formula, space group, case, functional, remark, result
TiHfSe4, Imma, -, PET-MAD-S 1.6 (machine-learned potential), -, ΔEf -1.40 eV per atom
Pb₆SSe₂Te₃, "C2, monoclinic", under biaxial strain of +2.4% in the (100) plane, SevenNet-l3i5 (machine-learned potential), -, mean atomic volume 33.0 A^3/atom
ZrPt₂Se₆, "P3̄m1, trigonal", -, DFT (PBE), doubtful: it includes the strain energy of another functional's geometry, ΔEf -0.69 eV per atom
In₂GaAlSb₄, "Pmm2, orthorhombic", -, PW91, -, calculated energy gap 0.00 eV